First-principles data

[DFT (r2SCAN)] B2 F10 H1 Y1 (P21/m) (remark: has imaginary modes): softest phonon mode frequency (negative if unstable) = -24 cm⁻¹, largest phonon frequency in the Brillouin zone = 3338 cm⁻¹, highest longitudinal-optic mode frequency at the Brillouin zone centre = 3338 cm⁻¹
[r2SCAN+rVV10] 1T-ZrTe2 (P-3m1): thermal pressure slope ∂Pth/∂T along a at 300 K = 1.5 MPa/K, thermal pressure coefficient along the b axis at 300 K = 1.5 MPa/K, thermal pressure coefficient along the c axis at 300 K = 0.94 MPa/K